Computed values

GGA-PBEsol gives Cd substituting for Pd in PdSe2 [Pa-3] (1 in 8) a density of states within about 0.4 eV of the Fermi level of 0.548 states/eV per atom.

r²SCAN gives a Mn4AlSnC2(11-20) slab [P-6m2] (5.9 Å thick film) (remark: not the ground state; doubtful) a surface energy of 1.49 J/m2.

HSE gives a neutral aluminum vacancy in LaYGaAl [F-43m] (supercell of 32 atoms) a density of states within about 0.4 eV of the Fermi level of 0.406 states/eV per atom.

GGA-PBEsol gives a CsTaSBr4(100) slab [C2] (11.3 Å thick film) a theoretical band gap of 2.00 eV.

r²SCAN gives a La2PtPd2(010) slab [Immm] (13.3 Å thick film) a density of states within about 0.2 eV of the Fermi level of 0.709 states/eV per atom.

r²SCAN predicts that MgCd3HgTe5 [Cm] has a formation energy of -0.58 eV/atom.

LAK gives a neutral W vacancy in WPt6Ag [P4/mmm] (32-atom cell, from the pure elements) (remark: doubtful: it includes the strain energy of another functional's geometry) a formation energy of 0.83 eV.

r²SCAN gives a Zr2TiNbN4(110) slab [P4mm] (11.1 Å thick film) a work function of 2.44 eV.

r²SCAN gives an Y2RuF2(100) slab [I4/mmm] (5.2 Å thick film) (remark: doubtful: it includes the strain energy of another functional's geometry) a surface energy of 1.44 J/m2.

GAM gives LiBC [P-6m2] a bulk modulus of 149 GPa.

GGA-PBEsol predicts that TaMn4Cr [Amm2] has a volume of 11.9 Å³/atom.

r²SCAN predicts that a neutral boron-on-aluminum antisite defect (site 1 of 2) in GaAl2B3N6 [Pm] (24-atom supercell, elemental reference states) has a formation energy of 1.17 eV.

vdW-DF3-opt1 gives a 2D form of VSe2H [R3m] (layer count 3) an electron affinity of 4.69 eV.

vdW-DF-cx gives a (100)-cut slab of Rb2CdF2Cl2 (≈9-Å-thick layer, indices in the ordered crystal's lattice basis) a theoretical band gap of 3.94 eV.

GGA-PBEsol predicts that a neutral bromine vacancy in KIBr2 [R-3m] (supercell of 28 atoms) has a net spin moment of the cell of 1 μB and a largest spin moment on one atom of 0.432 μB.

HSE predicts that a HfZr2Ti2N5(010) slab [Immm] (8.9 Å thick film) (remark: doubtful: it includes the strain energy of another functional's geometry) has a surface energy of 1.51 J/m2.

r²SCAN gives neutral hydrogen in an interstitial position in cabriite (Pd2CuSn) (32-atom supercell, elemental reference states) a formation energy of 0.07 eV.

GAM predicts that the (100) surface of In2MnTeO8 [Cmmm] (9.9 Å film) has a work function of 6.89 eV.

PBEsol+U predicts that a substitutional strontium impurity at the lanthanum site (site 1 of 2) in La4MnOSe6 [P6_3mc] (on 1 of 8 sublattice sites) (remark: doubtful) has a theoretical gap between filled and empty levels of 0.000 eV.

AM05 predicts that a substitutional barium impurity at the rubidium site (site 3 of 3) in Rb3KZn2Ge2 [Pm] (on 1 of 12 sublattice sites) has a theoretical widest gap near the Fermi level of 0.368 eV and a theoretical gap between filled and empty levels of 0.000 eV.

r²SCAN predicts that an AlSiCN(11-20) slab [P3m1] (9.3 Å thick film) has an ionization energy of 5.38 eV.

TASK predicts that Sc3GaAl2P6 [C222] has a mean electron effective mass of 0.64 m_e.

HISS predicts that a NaAg2Cl3(110) slab [I4/mmm] (11.0 Å thick film) has an electron affinity of 3.01 eV.

GGA-PBEsol gives a SrPt2Si(11-20) slab [P6_222] (4.1 Å thick film) a density of states within about 0.2 eV of the Fermi level of 0.366 states/eV per atom.

SCAN+rVV10 predicts that a substitutional lead impurity at the gallium site in Hf6RuGa2 [P-62m] (on 1 of 6 sublattice sites) (remark: doubtful: it includes the strain energy of another functional's geometry) has a substitution energy of 0.56 eV.

HISS gives a (100) film of TiCoPtGa (about 10 Å thick, with Al for the outermost Ga) a work function of 4.37 eV.

r2SCAN+SOC predicts that a BaHfAs2(11-20) slab [R-3m] (10.0 Å thick film) (remark: doubtful: it includes the strain energy of another functional's geometry) has a surface energy of 0.85 J/m2.

DFT-LDA gives an Y2RhZn6(11-20) slab [P-3m1] (5.6 Å thick film) a work function of 3.74 eV.

HSE predicts that a neutral tungsten vacancy (site 4 of 4) in TaW [P-1] (supercell of 32 atoms) has a density of states within about 0.4 eV of the Fermi level of 0.674 states/eV per atom.

GGA-PBEsol gives a neutral Bi vacancy (8-fold site) in Ba2Ca4Bi3F2 [I4/mmm] (33-atom cell) a density of states within about 0.4 eV of the Fermi level of 0.626 states/eV per atom.

PET-OMAD-S (machine-learned potential) gives ZrTi2MoGe8 [C222] a volume of 15.8 Å³/atom.

HSE predicts that a La2IrAg(10-10) slab [R-3m] (12.1 Å thick film) has a theoretical band gap of 0.00 eV.